Q: What does transition-state theory on optB88-vdW//r2SCAN+rVV10 give for the reaction O-H* + IiPr → O* and (IiPr·H)* (IiPr = 1,3-diisopropylimidazol-2-ylidene) on methylated amorphous SiO2 with 2.8 Si-CH3/nm² and 1.4 OH/nm² (model of SiOCH) (1.45 nm² supercell, gas pressure 10 Pa) (remark: r2SCAN+rVV10 missed its lab check on sticking probabilities; no saddle was found; one patch of a glass that a learned potential made; the product can fall back, so it assumes a further step that takes 1 s; the slab may have a lower form)?
A: The lg(r_net / s⁻¹) per site, competing pathways excluded, T = 150 °C is 4.3, the lg(r_net / s⁻¹) per site, competing pathways excluded, T = 250 °C is 2.3, the lg(r_net / s⁻¹) per site, competing pathways excluded, T = 350 °C is -0.5 and the lg(r_net / s⁻¹) per site, competing pathways excluded, T = 450 °C is -2.5.

Q: What does transition-state theory on optB88-vdW//r2SCAN+rVV10 give for the reaction N-H* + Ru(tmm)(CO)3 → N-Ru(CO)3(tmm·H)* (Ru(tmm)(CO)3 = tricarbonyl(trimethylenemethane)ruthenium) at a full inhibitor layer of hexafluoroacetylacetone (enol) (bound by Hhfac + NH2* → C5HO2F6* + NH3; 1.7 per nm²), less one molecule per cell, on amorphous Si3N4 with surface densities of 4.3 NH2 and 4.3 NH per nm² (1.16 nm² supercell, gas pressure 10 Pa) (remark: not checked against measurements; its edge-sharing tetrahedra may be unusually reactive; one patch of a glass that a learned potential made; the product can fall back, so it assumes a further step that takes 1 s; the slab has a lower form; with estimated vibrations)?
A: The lg(r_net / s⁻¹) per site, competing pathways excluded, T = 150 °C is -6.5, the lg(r_net / s⁻¹) per site, competing pathways excluded, T = 250 °C is -7.9 and the lg(r_net / s⁻¹) per site, competing pathways excluded, T = 350 °C is -8.8.

Q: What does transition-state theory on HSE06-D3(BJ)//r2SCAN+rVV10 give for the reaction OH* + ethanedithiol → C2H5S2* + H2O (ethanedithiol = 1,2-ethanedithiol) on a-HfO2 with a surface OH coverage of 6.7 per nm² (1.19 nm² supercell, gas pressure 10 Pa) (remark: r2SCAN+rVV10 missed its lab check on sticking probabilities; a lower path may exist; one patch of a glass that a learned potential made; the product isn't quite the equation's)?
A: The lg(r_net / s⁻¹) per site, competing pathways excluded, T = 150 °C is 4.3, the lg(r_net / s⁻¹) per site, competing pathways excluded, T = 250 °C is 4.4, the lg(r_net / s⁻¹) per site, competing pathways excluded, T = 350 °C is 4.2 and the lg(r_net / s⁻¹) per site, competing pathways excluded, T = 450 °C is 4.0.

Task: estimate the transition-state theory on r2SCAN+rVV10 result for the reaction O-H* + MoF6 → O-MoF5* + HF at a full inhibitor layer of ethanol (bound by EtOH + OH* → C2H5O* + H2O; 5.4 per nm²), less one molecule per cell, on amorphous Al2O3 with 7.2 OH per nm² (1.11 nm² cell, gas at 10 Pa) (remark: not checked against measurements; one patch of a glass that a learned potential made; the slab has a lower form; with estimated vibrations).
Answer: lg(r_net / s⁻¹) per site, competing pathways excluded, T = 250 °C -4.9, lg(r_net / s⁻¹) per site, competing pathways excluded, T = 400 °C -4.0 and lg(r_net / s⁻¹) per site, competing pathways excluded, T = 550 °C -3.5

Task: estimate the transition-state theory on rev-vdW-DF2//r2SCAN+rVV10 result for the reaction toluidine → C7H8N* + H* (by C-H scission, with the H going to the surface's N; toluidine = p-toluidine) on bare TiN(100) slab (1.16 nm² supercell, gas pressure 10 Pa) (remark: this method missed its lab check on sticking probabilities; the product can fall back, so it assumes a further step that takes 1 s; with estimated vibrations).
Answer: lg(r_net / s⁻¹) per site, competing pathways excluded, T = 150 °C -12.2, lg(r_net / s⁻¹) per site, competing pathways excluded, T = 250 °C -12.2, lg(r_net / s⁻¹) per site, competing pathways excluded, T = 350 °C -12.5 and lg(r_net / s⁻¹) per site, competing pathways excluded, T = 450 °C -12.7

Q: What does transition-state theory on optB88-vdW//r2SCAN+rVV10 give for the reaction MoF6 → MoF5* + F* at a full inhibitor layer of bis(dimethylamino)dimethylsilane (bound by SiMe2(NMe2)2 → SiC4H12N* + C2H6N*; 1.3 per nm²) on clean tungsten (110) surface (1.48 nm² supercell, gas pressure 10 Pa) (remark: not checked against measurements; an unconfirmed saddle; other bonds change too; the inhibitors move aside, over an unknown barrier; with estimated vibrations)?
A: The lg(r_net / s⁻¹) per site, competing pathways excluded, T = 250 °C is 4.2, the lg(r_net / s⁻¹) per site, competing pathways excluded, T = 400 °C is 4.1 and the lg(r_net / s⁻¹) per site, competing pathways excluded, T = 550 °C is 4.1.

Task: estimate the transition-state theory on rev-vdW-DF2//r2SCAN+rVV10 result for the reaction HfCp(NMe2)3 → C11H22HfN3* + H* (by C-H scission; HfCp(NMe2)3 = (cyclopentadienyl)tris(dimethylamido)hafnium) at a full inhibitor layer of 1,3-dimethylimidazol-2-ylidene (bound by IMe → C5H7N2* + ½ H2; 3.8 per nm²), less one molecule per cell, on clean ruthenium (0001) surface (1.57 nm² supercell, gas pressure 10 Pa) (remark: not checked against measurements; a product has no bond to the surface, and might desorb; assumes that the H is carried off; with estimated vibrations).
Answer: lg(r_net / s⁻¹) per site, competing pathways excluded, T = 150 °C -12.7, lg(r_net / s⁻¹) per site, competing pathways excluded, T = 250 °C -11.6 and lg(r_net / s⁻¹) per site, competing pathways excluded, T = 350 °C -10.9

Task: estimate the transition-state theory on r2SCAN+rVV10 result for the reaction [C6H5S]* + Ru(tmm)(CO)3 → [C6H5S]Ru(tmm)(CO)2* + CO (Ru(tmm)(CO)3 = tricarbonyl(trimethylenemethane)ruthenium) at a full inhibitor layer of benzenethiol (bound by PhSH → C6H5S* + ½ H2; 5.4 per nm²) on clean copper (111) surface (1.48 nm² supercell, gas pressure 10 Pa) (remark: not checked against measurements; from a constrained structure, not a true saddle; the final products' energy is unknown; with estimated vibrations).
Answer: lg(r_net / s⁻¹) per site, competing pathways excluded, T = 150 °C -110.0, lg(r_net / s⁻¹) per site, competing pathways excluded, T = 250 °C -89.1 and lg(r_net / s⁻¹) per site, competing pathways excluded, T = 350 °C -74.9

Q: What does transition-state theory on rev-vdW-DF2//r2SCAN+rVV10 give for the reaction Mo(NMe2)4 → Mo(NMe2)3* + NMe2* (Mo(NMe2)4 = tetrakis(dimethylamido)molybdenum) at a full inhibitor layer of bis(dimethylamino)dimethylsilane (bound by SiMe2(NMe2)2 → SiC6H17N2* + ½ H2; 2.0 per nm²), less one molecule per cell, on clean molybdenum (110) surface (1.54 nm² supercell, gas pressure 10 Pa) (remark: not checked against measurements; from a constrained structure, not a true saddle; the inhibitors move aside, over an unknown barrier; the product can fall back, so it assumes a further step that takes 1 s; with estimated vibrations)?
A: The lg(r_net / s⁻¹) per site, competing pathways excluded, T = 150 °C is 2.4, the lg(r_net / s⁻¹) per site, competing pathways excluded, T = 250 °C is -1.3 and the lg(r_net / s⁻¹) per site, competing pathways excluded, T = 350 °C is -3.9.